Calculated properties

According to PW6B95-D3(BJ)//ωB97X-D3(BJ), the metathesis reaction RhF₆ + In(CH₃)₃ → Rh(CH₃)F₅ + In(CH₃)₂F in the gas phase (remark: not checked against measurements; DFT didn't confirm the whole path) has a quartet-path TS enthalpy at 298 K, elementary step 2 of 2, from separated reactants of -342.3 kJ mol⁻¹.
At the rev-vdW-DF2 level, the band of the Ga-O stretch of OH bonded to Ga (the higher in wavenumber of 2 such; one mode per cell) at the reacting site before the step O-H* + O-ZnEt* → (O)2Zn* + C2H6 (earlier: ZnEt2 binds at O-H and loses Et as C2H6) on amorphous InGaZnO₄ surface model (OH coverage = 6.9 nm⁻²) (A_cell = 1.2 nm²) (remark: not checked against measurements; one small patch, and a learned potential made the glass) shows an IR intensity per cell with the field normal to the surface of 14 km/mol.
According to ωB97X-D3(BJ), the protonolysis channel of the gas-phase HfF₄ + CH₃CH(CH₃)OH reaction leading to Hf(CH₃CH(CH₃)O)F₃ + HF has an entropy of reaction at 298 K and 1 bar of -6.0 J/(mol K) and a ΔZPVE from reactants to products of -7.1 kJ mol⁻¹.
According to DFT (r2SCAN), a molybdenum-on-indium substitution in tetragonal InAlP₂ (space group P4̄m2) (remark: this charge state isn't settled) has a molybdenum Bader net charge at a total defect charge of 0 of 1.01 e and a molybdenum Bader net charge at a total defect charge of -1 of 0.81 e.
According to rev-vdW-DF2, a 4-layer stack of MoSi2N4 in AbBcBbA BcCaCcB CaAbAaC BcCaCcB stacking (site order: bottom to top, uppercase = anion) (remark: not checked against measurements) has a V_2 − V_1 (mean electrostatic potential at each layer's atoms, layers numbered from the bottom) of 137.0 mV, a V_3 − V_2 (mean electrostatic potential at each layer's atoms, layers numbered from the bottom) of 134.0 mV and a V_4 − V_3 (mean electrostatic potential at each layer's atoms, layers numbered from the bottom) of -133.8 mV.
At the r2SCAN on r2SCAN+rVV10 geometries level, P-3m1 HfS₂ doped with 3.1×10^20 cm^-3 V on Hf sites (2.08% substitution) (bulk layered structure, periodically repeated neutral impurities, r2SCAN+rVV10 lattice of the pure host, spin-orbit coupling not included) (remark: not checked against measurements) shows a conduction electron group velocity as a fraction of the undoped band's at the filling level for one electron per dopant atom, corrected for folding by the dopant superlattice of 0.99, a fraction of spectral weight remaining in the unfolded conduction band at the one-electron-per-dopant filling level of 86 %, a fraction of conduction-band weight on vanadium at the level one electron per dopant would fill to of 1.8 % and a replaced-atom character of the undoped conduction band at the energy corresponding to a filling of one electron per dopant of 1.7 %.
At the level of a mean-field microkinetic model on optB88-vdW//rev-vdW-DF2 (worse than guessing on published processes), thermal ALD of Ni2Al3 on Al-terminated Ni2Al3(10-11) from Ni(Me-amd)2, then Al(CH3CH(CH2)CH3)3 (doses: 10 Pa for 2 s then 100 Pa for 10 s, with 5 s purges, Me-amd: N,N'-dimethylacetamidinate) (remark: this model missed its lab check; growth from the precursor alone may be false; the precursor already loosens a ligand as it lands; the model has no sink for the precursor's carbon, so any that stays limits growth; saturation is unsure, as dense layers rebuild the surface; no growth of Ni2Al3, with solid C favoured; that may be false, as this functional puts deposition too far uphill; the co-reactant alone keeps depositing its own metal; not yet steady) shows a net number of Al atoms deposited per unit area per cycle at 100 °C of 0.00 atoms/nm² and a net number of Ni atoms deposited per unit area per cycle at 100 °C of 0.037 atoms/nm².
According to DFT (r2SCAN), H interstitial in amorphous In-Sn-Zn-O (In:Sn:Zn = 1:1:1) (+1 charge state, OH with O bonded to Sn (2.19 Å) and In×2 (2.26/2.32 Å), d(H···O) = 1.62 Å to the next O) (remark: a learned potential made the glass; this method's wavenumbers just missed their lab check) has a harmonic O-H stretching frequency of 3050 1/cm, a bond length d(O-H) of 0.997 angstrom and a Bader charge of H of 0.62 e.
According to DFT (r2SCAN), a titanium-on-silicon substitution neighboring a carbon-on-silicon substitution in β-trisilicon tetranitride (total magnetization (μB): 0 for q = 0, 1 for q = -1, metastable minimum for q = 0) (remark: such energies were too low in their lab check) has a vertical emission energy for radiative electron capture at charge state 0 of 1.70 eV, a vertical excitation energy from the defect level to the CBM, initial charge state -1 of 2.90 eV, a photon energy of vertical emission on hole capture at charge -1, if radiative of 2.09 eV and a Franck-Condon photoionization energy for hole release from charge 0 of 3.29 eV.
At the LDA on r2SCAN+rVV10 geometries level, an isolated slab with 6 metal-atom layers built from bulk P21/c HfO₂ in the (001) orientation (2×1 cell, bare, doped with 1 N for O and 1 F for O per 53 Å² cell, dopants in the outermost cation layer) (remark: not checked against measurements) shows a N solution energy with HF and NH₃ as sources and H₂O as sink of 0.932 eV per N and a change in vacuum-level discontinuity on dopant incorporation (surface near the dopants minus remote surface) of -0.48 eV.
According to DFT (r2SCAN), wurtzite GaN with Ca on 4.17% of the cation sites and Ge on 4.17% of the cation sites (stress-free, one quasi-random Ga44Ca2Ge2N48 cell) (remark: not checked against measurements) has a stiffened longitudinal acoustic velocity along c of 7.93 km s⁻¹.
According to DFT (r2SCAN), a molybdenum-on-hafnium substitution in cubic HfC (hafnium(IV) carbide) (space group Fm3̄m) (remark: not checked against measurements) has a solution energy of Mo relative to bulk Mo and bulk Hf of 2.29 eV.
According to HSE06-D3(BJ)//r2SCAN+rVV10, the etch step *Ga + *NH2 + HF(g) + H2O(g) → *Ga-F + H2O(g) + NH3(g) (HF turning NH2 into NH3, with H2O as the proton's relay) on GaN(101̄0) passivated with a single NH₂ on every outermost Ga and a single H on every outermost N (0.99 nm² slab model) (remark: not checked against measurements; a better way to the gas may need less) has an overall energy barrier (largest increase from any state to a subsequent one, including desorption) of 0.90 eV.
According to G0W0@ωB97X-D3(BJ)//ωB97X-D3(BJ), gaseous IrCl(PF3) (name: chloro(trifluorophosphine)iridium) (remark: not checked against measurements) has a binding energy of occupied level 19, counted from the highest, with levels of like energy grouped of 40.5 eV.
At the HSE06 ΔSCF on r2SCAN+rVV10 geometries level, a surface Al atom (bonded to 3 N, and to N of the adsorbate; level with the adsorbate-free surface's top heavy atom; Al-N 1.80 to 1.89 Å, Al-adsorbate N 2.00 Å; one of 3 alike) beside reacted Ta(NMe2)5 (split into C8H24N4Ta (on Al and N) and C2H6N (on Al)) on pristine AlN(101̄0) (coverage = 0.59/nm2) (remark: its lab check passed, but had no case like this; its calibration, in a metal, may not carry over; other products may be lower) shows an Al 2p3/2 BE (vs. E_vac of the adsorbate-free surface, one-point calibration to experiment) of 77.59 eV.
According to ωB97M-V with measured sublimation enthalpies and rev-vdW-DF2's formation energy of the solid, the reaction Co(tmeda)Cl2(g) + 5/3 AlI3(g) → CoAl(s) + 2/3 AlCl3(g) + 1/2 C2H4(g) + 2 HCN(g) + 5/2 I2(g) + 3 CH4(g) (tmeda: tetramethylethylenediamine) (remark: this method missed its lab check) has an enthalpy of reaction at 298 K of 4.24 eV.